Simulation summary

Task: estimate the transition-state theory on HSE06-D3(BJ) on r2SCAN+rVV10 geometries result for one Ar atom on free-standing pristine monolayer 1H-MoSe2 (remark: not checked against measurements; rough, by a factor of ten or more; no tunnelling).
Answer: log10 of the permeation rate per pore in s⁻¹ from the gas at 1 bar and 25 °C -183.5 and log10 of the permeation rate per pore in s⁻¹ from the gas at 1 bar and 400 °C -78.2